BCl$_3$ adsorbate on a bare silicon (100) substrate, p(2×2) buckled-dimer surface, adsorbed without dissociation, 0.85/nm² by r2SCAN+rVV10 (remark: at best metastable, as a reacted form is lower in r2SCAN+rVV10) -> shortest adsorbate–surface B–Si distance 2.04 Å, maximum change in B–Cl bond length upon adsorption 0.160 Å
atomic B surface species on the Si-terminated (10-12) face of NbSi$_2$ by rev-vdW-DF2 -> shortest B-Si distance (adsorbate B, surface Si) 1.98 Å, shortest B-Nb distance (adsorbate B, surface Nb) 2.44 Å
BBB adsorbed on Si-terminated MnP-type RhSi(011) (axes b < a < c) by rev-vdW-DF2 -> shortest B-Si distance (adsorbate B, surface Si) 1.98 Å, shortest B-Rh distance (adsorbate B, surface Rh) 2.19 Å, longest B–B bond in the adsorbed species 1.65 Å
BC adsorbed on the (111) facet of NiSi$_2$ with Si as the terminating layer by rev-vdW-DF2 -> shortest B-Si distance (adsorbate B, surface Si) 1.94 Å, shortest B-Ni distance (adsorbate B, surface Ni) 2.18 Å, shortest C-Si distance (adsorbate C, surface Si) 1.98 Å, shortest C-Ni distance (adsorbate C, surface Ni) 2.14 Å, B-C bond length of the adsorbed species 1.44 Å
B atom adsorbed on the Ni/Si-terminated (111) surface of NiSi by rev-vdW-DF2 -> shortest B-Si distance (adsorbate B, surface Si) 2.02 Å, shortest B-Ni distance (adsorbate B, surface Ni) 2.09 Å